Formula	Symmetry	Case	Theory	Remark	Result
aluminum nitride	-	Ga substitutional on Al neighboring interstitial N, charge +1, spin 1, about Cs symmetry, nucleus: N with 4 Al at 1.84 to 1.91 Å, 3.63 Å from the atom with the most spin, mean of 2 alike	r2SCAN on HSE06 geometries	in a test radical the isotropic part was over 25% off the all-electron value	¹⁴N Fermi contact hyperfine constant 3.35 MHz; axial part b of the ¹⁴N hyperfine interaction (A∥ = a_iso + 2b) 0.90 MHz
gallium nitride	-	K substitutional on Ga, charge 0, spin 1, about Cs symmetry, nucleus: N with 4 Ga at 1.93 to 1.96 Å, 2.83 Å from the atom with the most spin, mean of 2 alike	r2SCAN on HSE06 geometries	in a test radical the isotropic part was over 25% off the all-electron value	¹⁴N Fermi contact hyperfine constant 3.08 MHz; axial part b of the ¹⁴N hyperfine interaction (A∥ = a_iso + 2b) 1.45 MHz
beta-Si3N4	P63/m	Pd on Si's site, charge -1, spin 3/2, about Cs symmetry, nucleus: N with 3 Si at 1.72 to 1.73 Å, 4.49 Å from the atom with the most spin	DD-PBE0 on HSE06 geometries	the ground state is unsure	¹⁴N Fermi contact hyperfine constant 1.63 MHz; axial part b of the ¹⁴N hyperfine interaction (A∥ = a_iso + 2b) 0.45 MHz; CQ(¹⁴N) -2.26 MHz; local spin population from Voronoi analysis 0.023 electrons